First-principles data

* monoclinic ZrO₂ (P2₁/c, #14), H-La pair (Hᵢ–La_Zr), charge +1, spin 1/2, about C1 symmetry, nucleus: La with 7 O at 2.29 to 2.45 Å and 1 H at 2.86 Å, part of the defect, 2.35 Å from the atom with the most spin: DD-PBE0 on HSE06 geometries (remark: a lower, rearranged state exists) atomic spin population (Voronoi partitioning) 0.025 electrons